Computed values

According to r2SCAN, Na3BiO4 [P2/c] (at 300 K) has a κL ∥ a (within one 100 nm grain) of 2.2 W/mK, an intragranular κ_lat along the b axis (grain size 100 nm) of 1.7 W/mK and a lattice thermal conductivity κL of an individual 100 nm crystallite along the c axis of 2.5 W/mK.
At the r²SCAN+rVV10 level, SnHg2Se4 [I-4] (for T = 300 K) shows a κL ∥ a (within one 100 nm grain) of 0.73 W/mK, an intragranular κ_lat along the b axis (grain size 100 nm) of 0.73 W/mK and a lattice thermal conductivity κL of an individual 100 nm crystallite along the c axis of 0.46 W/mK.